First-principles data

Q: What does DFT-HSE06 give for monoclinic K2Na2US4 [C2/m]?
A: The calculated smallest valence-to-conduction band separation at the same k-point is 2.93 eV.